Simulation summary

vdW-DF run on Co1 Mn1 Si1 V1 (space group F-43m), (110) surface plane, d_slab = 7.9 Å finished: N(E) within ~0.2 eV of E_F = 0.722 states/eV per atom, spin polarization near E_F = 0.08 %, largest local spin magnetic moment μ_spin = 0.450 Bohr magnetons
vdW-DF2 run on Ag1 Hf1 Zn1, thin film exposing the (100) face, roughly 8 angstroms thick, using the ordered phase's crystallographic axes, outermost silver atoms replaced by palladium finished: N(E) within ~0.2 eV of E_F = 0.746 states/eV per atom